Computed values

a CaBi4S7(001) slab in Cm, No. 8 was studied in r²SCAN+rVV10, where its surface energy equals 0.29 J/m2. a Hf2Sn(21-30) slab in P6_3/mmc, No. 194 was studied in r²SCAN+rVV10, where its surface energy equals 1.76 J/m2. an Ag2In2TeSe3(110) slab in C2, No. 5 was studied in r²SCAN+rVV10, where its surface energy equals 0.44 J/m2. Within r²SCAN, a pyrochlore yttrium ruthenate(110) slab is found to have a surface energy of 1.48 J/m2.